Computed values

* p(2×2) asymmetric-dimer phase of bare Si(100), band of the rock of CH3 bonded to Si (mixed with the antisymmetric Si-C stretch of CH3 bonded to Si; the 3rd highest in wavenumber of 3 such; 3 modes per cell) at the reacting site after the step SiMe3Cl → SiMe3* + Cl*, cell area 1.2 nm²: rev-vdW-DF2 (remark: not checked against measurements; the product may have lower forms) infrared intensity (per cell, field normal to the surface) 0.4 km/mol